First-principles data

Zr2AgAuCd4 [Amm2] (on the lattice of Zr2AgAuZn4) was studied in DFT-HSE06, where its density of states N(E) averaged over approximately EF ± 0.2 eV equals 0.383 states/eV per atom.
Within HSEsol, Sr2RhZnN [P4/mmm] is found to have a density of states N(E) averaged over approximately EF ± 0.2 eV of 0.252 states/eV per atom.
Within HSE06+D3, C22H18N4O6S2 [P21/c] (+1.5% uniaxial strain along [100]) is found to have a computed Eg^dir of 2.160 eV.
Ag2CuAsS4 [Ama2] was studied in DFT-HSE06, where its computed Eg equals 0.00 eV.
Within TM, ZrTa2Fe3 [P4/mmm] (spins alternating (100) planes) is found to have a computed Eg of 0.00 eV.
Ba4RhAu [C2/m] was studied in MACE-MPA-0 (machine-learned potential), where its volume equals 48.2 Å3/atom.
Within DFT-r2SCAN, Cd5Zn2Se7 [R3m] is found to have a volume of 27.1 Å3/atom.
Pt4CoRuCu8 [P2/m] was studied in SOGGA (remark: doubtful: it includes the strain energy of another functional's geometry), where its ΔEf equals 0.01 eV/atom.
SrAuGe3 [I4mm] was studied in DFT-PBEsol, where its lowest optical phonon frequency at Γ (imaginary shown as negative) equals 69.91 cm^-1.
Within HSE06+D3, C16H10ZnN4O2 [P-1] (+2.4% uniaxial strain along [100]) is found to have a computed Eg^dir of 3.570 eV, a strain energy per atom of -0.054 meV/atom and a uniaxial normal stress (compression negative) of 0.048 GPa.
V2WO8 [P1] (Cm order with 20% unlike pairs) was studied in DFT-r2SCAN, where its volume equals 12.9 Å3/atom.
ReMoVSe5Te [Cm] (+5.4% shear strain between [010] and [100]) was studied in HSE06+D3 (remark: doubtful: the k-points may have missed a band edge, or a crossing of bands), where its computed Eg equals 1.22 eV.